Calculated properties

Q: What does r2SCAN give for HfSi5C6 in R3 (+3% biaxial strain in the (0001) plane, other dimensions held) (remark: without LO-TO splitting)?
A: The top zone-centre optical mode is 819 1/cm.

Q: What does MACE-MPA-0 (machine-learned potential) give for RuB$_{2}$ in Pmmn (+0.5% biaxial strain in the (100) plane) (remark: without LO-TO splitting)?
A: The top zone-centre optical mode is 677 1/cm.

Task: estimate the PBEsol result for BiMgCu in C2/m (remark: without LO-TO splitting).
Answer: top zone-centre optical mode 248 1/cm

Task: estimate the PET-OMAD-S (machine-learned potential) result for Rh$_{3}$ScB$_{2}$ in P6/mmm (+3% shear strain between [0001] and [1-100]) (remark: without LO-TO splitting).
Answer: top zone-centre optical mode 655 1/cm

Q: What does PBEsol give for RaLi$_{4}$Sb$_{2}$ in R$\bar{3}$m (+0.5% biaxial strain in the (0001) plane) (remark: without LO-TO splitting)?
A: The top zone-centre optical mode is 358 1/cm.

Q: What does PET-OMAD-S (machine-learned potential) give for Sc2GaN3 in Immm (remark: without LO-TO splitting)?
A: The top zone-centre optical mode is 606 1/cm.

Task: estimate the r2SCAN result for Fe$_{2}$Nb in I4/mmm (remark: without LO-TO splitting).
Answer: top zone-centre optical mode 269 1/cm

Task: estimate the LDA result for Pb$_{4}$S$_{2}$SeTe in P4mm (remark: without LO-TO splitting).
Answer: top zone-centre optical mode 204 1/cm

Q: What does r2SCAN give for ZnFr$_{2}$Te$_{2}$ in Ibam (remark: without LO-TO splitting)?
A: The top zone-centre optical mode is 176 1/cm.

Task: estimate the PBEsol result for Cs3TaO2S2 in Imm2 (at 2 GPa) (remark: without LO-TO splitting).
Answer: top zone-centre optical mode 846 1/cm

Task: estimate the r2SCAN result for Ba$_{4}$N$_{2}$HI in R$\bar{3}$m (+2.25% uniaxial strain along [0001], other dimensions held) (remark: without LO-TO splitting).
Answer: top zone-centre optical mode 679 1/cm

Q: What does r2SCAN give for MgRb$_{2}$CsBr$_{5}$ in Immm (+1.5% biaxial strain in the (100) plane, other dimensions held) (remark: without LO-TO splitting)?
A: The top zone-centre optical mode is 227 1/cm.

Task: estimate the r2SCAN result for GaAg$_{3}$Ba in I4mm (remark: without LO-TO splitting).
Answer: top zone-centre optical mode 171 1/cm

Q: What does r2SCAN give for Zn$_{3}$CdSe$_{3}$Te in Cm (-3% uniaxial strain along [001]) (remark: without LO-TO splitting)?
A: The top zone-centre optical mode is 203 1/cm.

Q: What does optB88-vdW give for rock-salt PbSe in Fm-3m (+5.4% shear strain between [001] and [110]) (remark: without LO-TO splitting)?
A: The top zone-centre optical mode is 54 1/cm.
When unstrained PbSe (NaCl type, Fm-3m) is measured, the zone-centre TO phonon is 44 cm⁻¹ (77 K).

Task: estimate the HSE06 result for Ta$_{4}$N$_{3}$ in I4/mmm (+0.8% uniaxial strain along [001]) (remark: without LO-TO splitting).
Answer: top zone-centre optical mode 625 1/cm